compound	symmetry	expt.	functional	result
Na2ZnIn3	R-3m	-	DFT-r2SCAN	density 5.12 g/cm³; energy above competing phases 87 meV/atom; cohesive energy 1.94 eV/atom; states at Fermi level 0.36 per eV per atom
PrRh2P	Cmcm	-	DFT-r2SCAN	density 8.72 g/cm³; energy above competing phases -12 meV/atom; states at Fermi level 0.44 per eV per atom
ErOsGa3	Pm-3m	-	DFT-r2SCAN	density 11.02 g/cm³; energy above competing phases -1 meV/atom; states at Fermi level 0.34 per eV per atom
hexagonal Mg<sub>2</sub>Pd<sub>3</sub>In<sub>3</sub>	#193	-	DFT-r2SCAN	density 7.98 g/cm³; energy above competing phases 40 meV/atom; cohesive energy 3.42 eV/atom; states at Fermi level 0.22 per eV per atom
Ca2GeO4	Pnma	density = 3.53 g/cm³ (γ, olivine type)	DFT-r2SCAN	density 3.56 g/cm³; energy above competing phases -34 meV/atom; cohesive energy 5.55 eV/atom
TlPr3O6	Ia-3	-	DFT-r2SCAN	density 6.97 g/cm³; energy above competing phases 70 meV/atom
monoclinic magnesium orthovanadate	#12	Mg3V2O8 (orthorhombic, Cmce): density = 3.473 g/cm³ (calculated from X-ray cell)	r2SCAN+rVV10	density 3.28 g/cm³; energy above competing phases 126 meV/atom; cohesive energy 5.68 eV/atom
layered perovskite Ca<sub>3</sub>Ti<sub>2</sub>O<sub>7</sub>	-	density = 3.75 g/cm³ (annealed at 1200 C)	DFT-r2SCAN	density 3.81 g/cm³; energy above competing phases 11 meV/atom; cohesive energy 6.36 eV/atom
Ac2Hg5	Cmcm	-	DFT-r2SCAN	density 12.20 g/cm³; energy above competing phases 22 meV/atom; cohesive energy 1.84 eV/atom; states at Fermi level 0.57 per eV per atom
SrO2	Immm	SrO2 (I4/mmm): density = 4.78 g/cm³	DFT-r2SCAN	density 4.36 g/cm³; energy above competing phases 23 meV/atom; cohesive energy 4.57 eV/atom
BaCuGa	P213	-	DFT-r2SCAN	density 5.84 g/cm³; energy above competing phases -11 meV/atom; cohesive energy 3.26 eV/atom; states at Fermi level 0.24 per eV per atom
trigonal AgVTeO<sub>6</sub>	#163	-	r2SCAN+U	density 5.60 g/cm³; energy above competing phases 33 meV/atom
La5AuIn2	I4/mcm	-	DFT-r2SCAN	density 7.22 g/cm³; energy above competing phases 46 meV/atom; cohesive energy 4.04 eV/atom; states at Fermi level 1.14 per eV per atom
cubic Mg<sub>3</sub>ZnO<sub>4</sub>	#221	-	r2SCAN+rVV10	density 4.49 g/cm³; energy above competing phases 17 meV/atom; cohesive energy 4.98 eV/atom
monoclinic Fe<sub>8</sub>Co<sub>2</sub>Ga	#12	-	DFT-r2SCAN	density 8.15 g/cm³; energy above competing phases 32 meV/atom; cohesive energy 4.62 eV/atom
Cu2CdGeTe3S	Cm	-	r2SCAN+rVV10	density 5.85 g/cm³; energy above competing phases 34 meV/atom; cohesive energy 3.29 eV/atom
La(CN2)Cl	P21/m	-	r2SCAN+rVV10	density 4.50 g/cm³; energy above competing phases -65 meV/atom; cohesive energy 6.10 eV/atom
triclinic Cs<sub>2</sub>PbO<sub>2</sub>	#2	-	r2SCAN+rVV10	density 6.04 g/cm³; energy above competing phases -15 meV/atom; cohesive energy 3.48 eV/atom
orthorhombic ScFeAl	#38	-	DFT-r2SCAN	density 4.36 g/cm³; energy above competing phases 1 meV/atom; cohesive energy 4.46 eV/atom; states at Fermi level 0.40 per eV per atom
tetragonal Cu<sub>3</sub>Ga<sub>3</sub>SnSe<sub>8</sub>	#81	-	DFT-r2SCAN	density 5.44 g/cm³; energy above competing phases 3 meV/atom; cohesive energy 3.45 eV/atom
rhombohedral zinc cyanamide	#166	-	DFT-r2SCAN	density 4.13 g/cm³; energy above competing phases 52 meV/atom; cohesive energy 4.76 eV/atom
monoclinic Si<sub>2</sub>TeSe	#6	-	DFT-PBEsol	density 4.89 g/cm³; energy above competing phases 270 meV/atom; states at Fermi level 0.10 per eV per atom
V<sub>2</sub>SnC MAX phase	-	-	DFT-r2SCAN	density 7.12 g/cm³; energy above competing phases 42 meV/atom; states at Fermi level 0.63 per eV per atom
orthorhombic Ag<sub>2</sub>SiTe<sub>2</sub>Se	#36	-	DFT-r2SCAN	density 5.63 g/cm³; energy above competing phases 62 meV/atom; cohesive energy 3.07 eV/atom
tetragonal MnCoAl<sub>2</sub>	#123	-	DFT-r2SCAN	density 5.63 g/cm³; energy above competing phases 20 meV/atom; cohesive energy 4.19 eV/atom; states at Fermi level 0.33 per eV per atom
Sm5Pt2Te2	Cmcm	-	DFT-r2SCAN	density 9.27 g/cm³; energy above competing phases 48 meV/atom; states at Fermi level 0.75 per eV per atom
rhombohedral Ca<sub>4</sub>HgSe<sub>5</sub>	#160	-	DFT-r2SCAN	density 3.68 g/cm³; energy above competing phases 264 meV/atom; cohesive energy 3.79 eV/atom
orthorhombic Sc<sub>4</sub>Sb<sub>3</sub>S	#65	-	DFT-r2SCAN	density 5.09 g/cm³; energy above competing phases 62 meV/atom; cohesive energy 4.64 eV/atom; states at Fermi level 0.30 per eV per atom
YCuOSe	P4/nmm	-	DFT-r2SCAN	density 6.27 g/cm³; energy above competing phases 13 meV/atom; cohesive energy 5.53 eV/atom
orthorhombic Ni<sub>7</sub>Zn<sub>2</sub>Ga<sub>3</sub>	#69	-	DFT-r2SCAN	density 9.03 g/cm³; energy above competing phases 17 meV/atom; cohesive energy 3.96 eV/atom; states at Fermi level 0.41 per eV per atom
Mg2Ge3O8	C2/m	-	DFT-r2SCAN	density 4.88 g/cm³; energy above competing phases 37 meV/atom; cohesive energy 5.10 eV/atom
monoclinic Y<sub>3</sub>InTe<sub>2</sub>	#12	-	r2SCAN+rVV10	density 5.98 g/cm³; energy above competing phases 37 meV/atom; cohesive energy 4.70 eV/atom; states at Fermi level 0.28 per eV per atom